Simulation summary

At the HSE06 on r2SCAN+rVV10 geometries level, polar orthorhombic (Pca21) ZrO2 with Zn on 3.12% of the cation sites and Mo on 3.12% of the cation sites (stress-free, one quasi-random Zr30ZnMoO64 cell, lowest unconstrained path found for polarization reversal in 32 formula units) shows a computed band gap (at the transition state) of 3.7 eV. According to r2SCAN+rVV10, the reaction O-Zr(NEtMe)3* + OH → O-Zr(NEtMe)2(OH)* + NEtMe (ligand's substitution by a radical; following O-H* + Zr(NEtMe)4 → O-Zr(NEtMe)3* + HNEtMe; the grafted Zr is bonded to one O and one OH of the surface) on silanol-terminated SiO2(101) in the α-cristobalite structure, αOH = 4.9 OH/nm² (single silanols only) (slab model with a 1.63 nm² lateral cell) has a length of the new Zr-O bond in the product of 2.03 Å. At the level of a mean-field microkinetic model on optB88-vdW//rev-vdW-DF2 (worse than guessing on published processes), thermal atomic layer deposition of Co on Co(0001) using cyclopentadienylcobalt dicarbonyl followed by O2 (doses: 10 Pa for 2 s then 100 Pa for 10 s, with 5 s purges) (remark: this model missed its lab check; the growth of metal is probably false, as such processes give oxides; the model has no sink for the precursor's carbon, so any that stays limits growth; no sign that the precursor is stable) shows a highest temperature of the ALD window (scanned from 50 to 400 °C) of 400 °C. At the r2SCAN level, interstitially incorporated H in amorphous In–Ga–Sn–Zn–O (atomic ratio In:Ga:Sn:Zn = 2:1:1:2) (H in a hydroxyl, charge state q = +1, hydroxyl O attached to Sn at 2.08 Å and to In at 2.13 Å, next O 1.58 Å from this H) (remark: a learned potential made the glass; this method's wavenumbers just missed their lab check) shows a harmonic O-H stretch wavenumber of 2959 cm-1, a O-H bond length of 1.002 Å and a Bader charge of H of 0.62 e.